First-principles data

formula & symmetry & system & functional & remark & ²⁷Al isotropic hyperfine coupling constant [MHz] & ²⁷Al anisotropic hyperfine constant b (A∥ = a + 2b) [MHz] \\
\hline
wurtzite AlN & P63mc & Cl on N's site, charge +1, spin 1/2, about Cs symmetry, nucleus: Al with 4 N at 1.85 to 1.92 Å, 4.84 Å from the atom with the most spin & DD-PBE0 on HSE06 geometries & the isotropic part lacks core polarization & 22.8 & 1.19 \\
α-alumina & - & complex formed by a nitrogen-on-oxygen substitution and a carbon-on-oxygen substitution, charge +1, spin 1, about C1 symmetry, nucleus: Al with 5 O at 1.84 to 2.00 Å and 1 C at 2.14 Å, 2.14 Å from the atom with the most spin & HSE06 hybrid DFT & the ground state is unsure; the isotropic part lacks core polarization & 57.0 & 6.47 \\